- Mg5Zn3 in Cmmm: DFT-LDA mean density of states in a window of roughly ±0.2 eV centred on EF 0.337 states/eV per atom
- Ga8W in I4/mmm, tetragonal: SG4 mean density of states in a window of roughly ±0.2 eV centred on EF 0.473 states/eV per atom
- CuIn4MnSc2 in Amm2, orthorhombic: v2-sregTM mean density of states in a window of roughly ±0.2 eV centred on EF 0.650 states/eV per atom, spin polarisation near the Fermi level -44.71 %, maximum local spin moment 3.017 Bohr magnetons
- B2 CoGa in Pm-3m, +3.6% uniaxial strain along [001], other dimensions held: DFT-LDA mean density of states in a window of roughly ±0.2 eV centred on EF 0.611 states/eV per atom, average Fermi velocity 2.922 10⁵ m/s, energy relative to the unstrained structure 9.691 meV atom⁻¹, uniaxial normal stress (compression negative) 7.487 GPa
- CdCoCrCu in P4/nmm, tetragonal, same cell size and shape as CrCoCuIn: r2SCAN meta-GGA mean density of states in a window of roughly ±0.2 eV centred on EF 0.668 states/eV per atom, spin polarisation near the Fermi level 39.21 %, maximum local spin moment 2.939 Bohr magnetons
- In in I4/mmm: TM mean density of states in a window of roughly ±0.2 eV centred on EF 0.406 states/eV per atom, average Fermi velocity 16.22 10⁵ m/s
- BeCu3O4 in P-43m: AM05 mean density of states in a window of roughly ±0.2 eV centred on EF 0.702 states/eV per atom
- ordered Hf1.5Zr2.5Zn in Amm2, orthorhombic: r2SCAN meta-GGA mean density of states in a window of roughly ±0.2 eV centred on EF 1.063 states/eV per atom